Simulation summary

## GaAl2N3 (space group P63mc), Ge substituting for Ga, 1 in 8
RPBE+D3 results
remark: doubtful: it includes the strain energy of another functional's geometry
substitution energy: 2.33 eV

## Hf2Si2SeS (space group P4mm), Cl substituting for S, 1 in 4
DFT-PBE results
substitution energy: 0.87 eV

## ordered In0.5Ga0.5As0.75Sb0.25 (space group R3m), Hg at the Ga position (site 2 of 2), substituted fraction x = 1/8
DFT-PBE results
remark: doubtful: it includes the strain energy of another functional's geometry
substitution energy: 1.00 eV

## ordered W0.5Mo0.5S1.75Te0.25 (space group P1), As at the S position (site 7 of 7), substituted fraction x = 1/14
DFT-PBE results
remark: doubtful: it includes the strain energy of another functional's geometry
substitution energy: 1.75 eV

## Si3C (space group P-4m2), As at the Si position (next to 4 Si), +1.2% (001) epitaxial strain, dopant fraction 1/24
DFT-PBEsol results
substitution energy: -0.25 eV

## Ga2NP (space group R3m), C substituting for N, 1 in 7
MACE-MPA-0 (machine-learned potential) results
substitution energy: 1.41 eV

## SrB4S7 (space group Pmn2_1), Ba at the Sr position, substituted fraction x = 1/4
r2SCAN+rVV10 results
remark: doubtful: it includes the strain energy of another functional's geometry
substitution energy: -0.38 eV

## SrAl4 (space group I4/mmm), Zr substituting for Sr, 1 in 5
PET-OMat-S (machine-learned potential) results
substitution energy: 1.67 eV